We ran r²SCAN on GaAl3Ni10Mn2 (Amm2, #38) and found that its DOS within ~0.4 eV of E_F is 0.667 states/eV per atom, its spin polarization near E_F is -23.69 % and its largest on-site spin moment is 3.723 Bohr magnetons.